Calculated properties

We ran r2SCAN meta-GGA on palladium diffusion in the Rh lattice (remark: this method missed its lab check) and found that its diffusion barrier of the Pd_RhV_Rh pair is 1.86 eV.